PBE run on Mg3ZnO4 [Pmmm], +3.38% shear strain between [001] and [100] finished: mean distance to the nearest neighbour = 2.096 Å, shortest distance from Zn to its first shell of neighbours = 2.117 Å, longest distance from Zn to its first shell of neighbours = 2.216 Å